[HSE06 hybrid DFT] SiO₂ on Si(001), Si dangling bond (backed by three Si, a model of the Pb1 centre) with added OH near the interface, 0.7 Å from interface 2 on the Si side (remark: one site in one model; the site was built around H, so may be tight; a lower structure may be missing; not checked against measurements): passivation reaction energy (negative if exothermic) exchanging atoms with O2 molecules and H2 molecules (Fermi level at mid-gap of Si) = -4.23 eV, passivation reaction energy (negative if exothermic) from H2O, releasing 1/2 H2 (Fermi level at mid-gap of Si) = -1.62 eV